{"compound": "monoclinic Ir1 Pt5", "space_group": "C2/m", "system": "12 GPa", "method": "PET-MAD-S 1.6 (machine-learned potential)", "cell volume per atom [Å³ per atom]": 14}